First-principles data

formula & symmetry & system & functional & remark & surface energy [J/m2] \\
\hline
Ni1 Y1 Zn3 & P2$_{1}$/m & (010) facet, d$_{slab}$ = 6.0 Å & PET-OMat-S (machine-learned potential) & - & 1.11 \\
Ag3 Ir1 Y4 & P4/mmm & (110) facet, d$_{slab}$ = 4.9 Å & HSE & doubtful: it includes the strain energy of another functional's geometry & 0.98 \\
YIrGe & Pnma & (010) surface, 6.4 Å film & r²SCAN & - & 1.65 \\
C2 Tc1 U1 & Pnma & (001) facet, d$_{slab}$ = 5.5 Å & r2SCAN+D3(BJ) & - & 3.13 \\
Ir1 Mo3 Pt2 & P2/m & (100) facet, d$_{slab}$ = 9.7 Å & DFT-LDA & doubtful: it includes the strain energy of another functional's geometry & 3.02 \\
Co3 Fe1 Ni8 & P$\bar{3}$1m & (10$\bar{1}$0) facet, d$_{slab}$ = 3.7 Å & MEAM (force field) & - & 2.01 \\
Hf3 Si1 & I$\bar{4}$ & (110) facet, d$_{slab}$ = 7.6 Å & r²SCAN & - & 2.03 \\
Ag1 Al1 Sr2 & P2$_{1}$/m & (010) facet, d$_{slab}$ = 9.3 Å & r2SCAN+D3(BJ)-ATM & - & 0.74 \\
ScBiS2 & C2/c & (010) surface, 5.5 Å film & PET-OMat-S (machine-learned potential) & - & 0.52 \\
Ir1 Pt1 Si2 Zr2 & Pmn2$_{1}$ & (100) facet, d$_{slab}$ = 7.8 Å & MS0 & doubtful: it includes the strain energy of another functional's geometry & 2.52 \\
ordered In$_{0.2}$Ga$_{0.4}$Al$_{0.4}$P & Cm & (010) facet, d$_{slab}$ = 5.9 Å & MACE-MPA-0 (machine-learned potential) & - & 0.73 \\
Cs2 H5 N1 & Cm & (010) facet, d$_{slab}$ = 8.8 Å & r²SCAN & - & 0.13 \\
ordered Ba$_{0.5}$Sr$_{0.5}$F & R$\bar{3}$m & (11$\bar{2}$0) facet, d$_{slab}$ = 8.8 Å & r2SCAN-L & doubtful: it includes the strain energy of another functional's geometry & 0.41 \\
Au5 Ni1 & C2/m & (100) facet, d$_{slab}$ = 17.5 Å & HSE & doubtful: it includes the strain energy of another functional's geometry & 1.00 \\
Pd1 Ta1 & P4/nmm & (110) facet, d$_{slab}$ = 7.0 Å & EAM (force field) & - & 1.70 \\
SrRuSb2 & P4/nmm & (100) surface, 10.9 Å film & r2SCAN+D3(BJ)-ATM & - & 1.16 \\